formula & symmetry & case & method & energy difference ΔE with respect to the Imm2 arrangement having 29% dissimilar-atom pairs [meV atom⁻¹] \\
\hline
orthorhombic magnesium zinc oxide (Mg2Zn5O7) & Imm2, #44 & Imm2 order with 43% unlike pairs & MACE-MPA-0 (machine-learned potential) & -2.384 \\
orthorhombic gallium aluminum nitride (Ga5Al2N7) & Imm2, #44 & Imm2 order with 43% unlike pairs & PET-OMAD-S (machine-learned potential) & -1.631 \\